DFT results

compound, space group, case, theory, remark, result
Pb2ZrSnO6, Pmm2, -, PBE, -, cell volume per atom 14.6 Å3/atom
1T-SnSe2, P-3m1, -, PBE+D3, -, lowest zone-center optical phonon frequency (negative if imaginary) 117.8 cm^-1
InGaS2, P63mc, on the lattice of InGaSe2, r2SCAN+rVV10, without LO-TO splitting, highest phonon wavenumber at q = 0 (without LO–TO splitting) 298 cm^-1
Sc4O3S3, P2/m, external pressure of 16 GPa, r2SCAN+D3(BJ), -, cell volume per atom 13.5 Å3/atom
BaMnSb2, I4/mmm, uniaxial [001] strain of -0.75%, HSE03, -, total magnetic moment per atom 0.00 μB/atom
α-MoSi2, I4/mmm, -, AM05, -, electronic DOS in a window of about ±0.2 eV centered on the Fermi energy 0.087 states/eV per atom
GeSi3O8, P312, -, HSE06@PBE, -, theoretical E_gap 6.52 eV
As4SeS, P-3m1, -, r2SCAN+D3(BJ), -, density ρ 5.274 g/cm³; average nearest-neighbour interatomic distance 2.528 angstrom; lattice constant a 3.626 angstrom; c-axis lattice parameter 22.71 angstrom; mean distance between the arsenic site and the 6 closest atoms 2.809 angstrom
WZrS4, -, 2D form, HSE06, doubtful: this k-mesh is coarse for a metal, electron work function 5.36 eV
SrPbTi2O6, I-42m, same cell size and shape as SrCaTi2O6, HSE06, -, theoretical minimum direct band gap 3.435 eV
MgCoPCl, I-4m2, -, MACE-MPA-0 (machine-learned potential), not the ground state; without LO-TO splitting, highest phonon wavenumber at q = 0 (without LO–TO splitting) 386 cm^-1
SiGe, R3m, -1% equibiaxial strain in (11-20), GFN1-xTB (tight binding), -, cell volume per atom 22.8 Å3/atom
ilmenite CdSnO3, R-3, uniaxial [0001] strain of +1.5%, PET-OMat-S (machine-learned potential), -, strain energy per atom 1.176 meV/atom; axial stress under uniaxial loading (tensile positive) 1.852 GPa
Y3Sc2InSb6, P3m1, -, r2SCAN+SOC, -, theoretical E_gap 0.00 eV
KY2CuS4, Cmcm, "under biaxial strain of +1% in the (001) plane, other dimensions fixed", PBEsol, -, hole effective mass mh* harmonically averaged over directions 0.648 m_0; strain energy per atom 1.872 meV/atom; avg. in-plane stress (+ = tension) 1.337 GPa
Mg2Zn3Se2Te3, R3m, -, PBEsol+U, -, electron effective mass m* 0.12 m_0